Simulation summary

Crystal & Space group & Theory & Formation energy from the elements [eV per atom] \\
\hline
Mn$_6$CoCa$_3$O$_{16}$ & #8 & DFT-r2SCAN & -2.32 \\
Na2Mg3Pb2 & Ibam & DFT-r2SCAN & -0.23 \\
Zr$_3$H$_4$ & #227 & DFT-r2SCAN & -0.47 \\
Ni2TaAl & Fm-3m & DFT-PBE & -0.46 \\